First-principles data

Hf2PbC (P63/mmc) | TASK (remark: not checked against measurements) | ballistic conductance per unit area across the (0001) plane: 0.252 ×10¹⁵ S/m² | ballistic conductance per unit area across the (10-10) plane: 0.678 ×10¹⁵ S/m² | ballistic conductance per unit area across the (11-20) plane: 0.684 ×10¹⁵ S/m² | ballistic conductance per unit area across the (10-11) plane: 0.670 ×10¹⁵ S/m² | ⟨G/A⟩ in the ballistic limit, averaged over all plane normals: 0.573 ×10¹⁵ S/m²
MgGa2 (Pbam), r2SCAN structure, axes c < a < b | hybrid DFT (HSE06) | ballistic conductance per unit area across the (001) plane: 0.535 ×10¹⁵ S/m² | ballistic conductance per unit area across the (100) plane: 0.407 ×10¹⁵ S/m² | ballistic conductance per unit area across the (010) plane: 0.273 ×10¹⁵ S/m² | ballistic conductance per unit area across the (110) plane: 0.395 ×10¹⁵ S/m² | ballistic conductance per unit area across the (101) plane: 0.516 ×10¹⁵ S/m² | ballistic conductance per unit area across the (011) plane: 0.529 ×10¹⁵ S/m²
Ti2Sn3 (Cmce), r²SCAN meta-GGA geometry, axes labelled b, c, a from longest to shortest | hybrid DFT (HSE06) | ballistic conductance per unit area across the (001) plane: 0.253 ×10¹⁵ S/m² | ballistic conductance per unit area across the (100) plane: 0.206 ×10¹⁵ S/m² | ballistic conductance per unit area across the (010) plane: 0.156 ×10¹⁵ S/m² | ballistic conductance per unit area across the (110) plane: 0.202 ×10¹⁵ S/m² | ballistic conductance per unit area across the (101) plane: 0.230 ×10¹⁵ S/m² | ballistic conductance per unit area across the (011) plane: 0.250 ×10¹⁵ S/m²
LaPd (Cmcm) | r²SCAN with spin–orbit coupling (remark: not checked against measurements) | ballistic conductance per unit area across the (111) plane: 0.653 ×10¹⁵ S/m² | ⟨G/A⟩ in the ballistic limit, averaged over all plane normals: 0.606 ×10¹⁵ S/m²
Ca2In (Pnma), r2SCAN structure, axes b < a < c | LAK | ballistic conductance per unit area across the (111) plane: 0.217 ×10¹⁵ S/m²
Li2AgAl (F-43m) | RPBE (remark: not checked against measurements) | ballistic conductance per unit area across the (001) plane: 0.822 ×10¹⁵ S/m² | ballistic conductance per unit area across the (110) plane: 0.798 ×10¹⁵ S/m² | ballistic conductance per unit area across the (111) plane: 0.825 ×10¹⁵ S/m² | ⟨G/A⟩ in the ballistic limit, averaged over all plane normals: 0.815 ×10¹⁵ S/m²
YRu2Si2 (I4/mmm), at the r2SCAN equilibrium geometry | DFT (r2SCAN) | ballistic conductance per unit area across the (001) plane: 0.668 ×10¹⁵ S/m² | ballistic conductance per unit area across the (100) plane: 0.509 ×10¹⁵ S/m² | ballistic conductance per unit area across the (110) plane: 0.485 ×10¹⁵ S/m² | ballistic conductance per unit area across the (101) plane: 0.540 ×10¹⁵ S/m² | ballistic conductance per unit area across the (111) plane: 0.491 ×10¹⁵ S/m²
LiSrGe2 (Pnma), r2SCAN-relaxed structure, b < a < c | DFT (r2SCAN) | ballistic conductance per unit area across the (001) plane: 0.108 ×10¹⁵ S/m² | ballistic conductance per unit area across the (100) plane: 0.287 ×10¹⁵ S/m² | ballistic conductance per unit area across the (010) plane: 0.306 ×10¹⁵ S/m² | ballistic conductance per unit area across the (110) plane: 0.283 ×10¹⁵ S/m² | ballistic conductance per unit area across the (101) plane: 0.250 ×10¹⁵ S/m² | ballistic conductance per unit area across the (011) plane: 0.288 ×10¹⁵ S/m²